- α-cristobalite SiO2(101) with 4.9 ≡Si-OH per nm² (one OH per surface Si bearing it), etch step (*CH2)(*O)2SiF + CH3F(g) → (*O)2SiF2 + *CH2(CH3) (CH3F breaking the Si-C back bond; CH2 in place of one of the site's O neighbours), A = 1.63 nm² per surface cell: r2SCAN+rVV10 (remark: this method missed its lab check on barriers; the product probably lies well above its usual form) reverse barrier 3.91 eV
- Si dangling bond backed by three C near the nitrided SiO2/4H-SiC interface on the polar faces, 0.7 Å into the 4H-SiC from interface 1, the Si face, (0001), of 4H-SiC against nitrided SiO2, total charge 0, reaction: Si• + H2 → Si-H + H: HSE06 hybrid DFT (remark: one path at one site in one model; the end is hardly a minimum; this method missed its lab check) reverse barrier 0.01 eV, total-energy change from initial to final state 0.59 eV
- (111) surface of silicon with one H atop every top-layer Si atom, etch step (*Si)3SiF + HF(g) + NH3(g) → (*Si)2SiF2 + *SiH + NH3(g) (HF breaking the Si-Si back bond, with NH3 as the proton's relay), A = 1.15 nm² per surface cell: rev-vdW-DF2//r2SCAN+rVV10 (remark: r2SCAN+rVV10 missed its lab check on barriers; a higher saddle may lie on the way; the saddle covers only a later part of the step; the saddle covers only part of the step) Ea,rev (from the adsorbed products) 1.30 eV
- amorphous Si3N4 with 4.3 NH2 and 4.3 NH per nm², etch step (*N)3Si(NH2) + HF(g) + H2O(g) → (*N)3SiF + H2O(g) + NH3(g) (HF replacing NH2, with H2O as the proton's relay), at the Si that starts bonded to N at 1.72, N at 1.75, N at 1.77 and N at 1.77 Å, whose 1.72 Å bond breaks, 1.16 nm² cell: rev-vdW-DF2//r2SCAN+rVV10 (remark: r2SCAN+rVV10 missed its lab check on barriers; a barrierless path may exist; a higher saddle may lie on the way; its edge-sharing tetrahedra may be unusually reactive; one patch of a glass that a learned potential made; one site of one small amorphous model; the saddle covers only a later part of the step; the saddle covers only part of the step; the surface is metastable, as it has a lower form) reverse barrier height measured from the adsorbed product state 1.25 eV
- V_O near the interface of Al2O3 with cation-terminated In0.5Ga0.5As(001), 5.8 Å into the amorphous Al2O3 from interface 1, the upper cation-terminated (001) face of In0.5Ga0.5As against Al2O3, total charge +1, reaction: H in the O vacancy → the vacancy + H on a nearby anion: HISS (remark: one path at one site in one model; the products have a lower arrangement; not checked against measurements) reverse barrier 0.20 eV, total-energy change from initial to final state 2.38 eV
- O vacancy near the interface of amorphous Al2O3 on cubic bixbyite In2O3(001), 2.4 Å into the bixbyite In2O3 from interface 1, total charge +1, reaction: H in the O vacancy → the vacancy + H on a nearby anion: HSE06 hybrid DFT (remark: one path at one site in one model; the products have a lower arrangement; not checked against measurements) reverse barrier 0.81 eV, total-energy change from initial to final state 0.91 eV
- dangling bond of Si3≡Si• type near the Si(001)/HfO2 interface, 0.7 Å into the Si from interface 2, the lower (001) face of Si against HfO2, total charge 0, reaction: Si• + H2O → Si-OH + H: r2SCAN+rVV10 (remark: one path at one site in one model; the released atom ends up bonded, not free; an end point may not be fully relaxed; more than one step, with one saddle converged; the path dips below its end; not checked against measurements) reverse barrier 0.71 eV
- an O vacancy near the interface of amorphous HfO2 on amorphous InGa3Zn2O8, 2.6 Å into the amorphous InGa3Zn2O8 from interface 2, total charge +2, reaction: H in the O vacancy + H on a nearby anion → the vacancy + H2: r2SCAN meta-GGA (remark: one path at one site in one model; not checked against measurements) reverse barrier 0.22 eV
- interfacial Si dangling bond with two Si and one Ge neighbours at HfO2/SiO2 on Si0.75Ge0.25(001) coherently strained to Si, 0.4 Å into the Si0.75Ge0.25 from interface 1, the upper (001) face of Si0.75Ge0.25 against SiO2, total charge +1, reaction: Si-H → bare Si + H in a nearby bond: HSE06 hybrid DFT (remark: one path at one site in one model; the products have a lower arrangement; this method missed its lab check) reverse barrier 0.58 eV
- an O vacancy near the interface of amorphous SiO2 on amorphous InGaZnO4, 0.8 Å into the amorphous InGaZnO4 from interface 1, total charge +2, reaction: among the atoms of H in the O vacancy + H on a nearby anion, a step that breaks In-O, Zn-O, Zn-O, O-H and Si-H and forms Ga-O, In-O, Zn-O, O-H and Si-H: HISS (remark: one path at one site in one model; a more direct path may be much lower; an end point may not be fully relaxed; may include a change elsewhere in the stack; more than one step, with one saddle converged; not checked against measurements) reverse barrier 1.05 eV